Computed values

## HfV3N4 [Pm-3m]
PBEsol results
DOS near E$_{F}$ (about ±0.2 eV): 0.817 states/eV per atom
Hill-averaged shear modulus G$_{H}$: 179.9 GPa
Young's modulus (Voigt–Reuss–Hill average): 452.8 GPa
C$_{11}$: 670.5 GPa
C$_{12}$: 134.1 GPa
C$_{44}$: 136.9 GPa

## FeCoPtNi [Pmm2], +0.8% [010] uniaxial strain
PBEsol results
mean atomic volume: 12.0 Å³/atom

## Mg$_{2}$PdIn [F-43m]
r2SCAN results
lattice parameter a: 6.630 angstrom
crystal density: 6.149 g/cm3
average nearest-neighbour interatomic distance: 2.871 angstrom

## face-centered cubic Al
RPBE results
C$_{44}$: 34.12 GPa
isotropic Poisson ratio (VRH): 0.323
longitudinal wave velocity of the polycrystalline aggregate: 6.633 km/s
S-wave velocity of the polycrystalline material: 3.389 km/s
Debye temperature from elastic wave velocities: 441.2 K
measured: C44 = 28 GPa (single crystal, 300 K), Poisson's ratio = 0.34 (face-centered cubic), longitudinal speed of sound = 6.42 km/s (approximate), transverse speed of sound = 3.08 km/s (293 K, isotropic solid), Debye temperature = 390 K (fcc, calorimetric, approximate)